Task: estimate the r²SCAN result for rhombohedral PtGeF6 [R-3].
Answer: calculated band gap 2.34 eV

Q: What does r²SCAN give for CsCl-type CaTl?
A: The crystallographic density Dx is 7.08 g cm⁻³, the energy of cohesion is 2.61 eV atom⁻¹ and the density of states at the Fermi level is 0.45 per eV per atom.